crystal	space group	method	result
Sc2Mg2AgAu2Zn	P-4m2	DFT (r2SCAN)	colour CIELAB (L*) 75; colour CIELAB (a*) 4; colour CIELAB (b*) 14; colour CIELAB (C*) 14
orthorhombic lanthanum palladium platinum silicide (La2PdPtSi4)	#38	DFT (r2SCAN)	electrons per atom (filled shells, Pt 5d) 8.9; band centre from the Fermi level (filled shells, Pt 5d) -4.50 eV; electrons per atom (filled shells, Si 3p) 2.8; band centre from the Fermi level (filled shells, Si 3p) -3.39 eV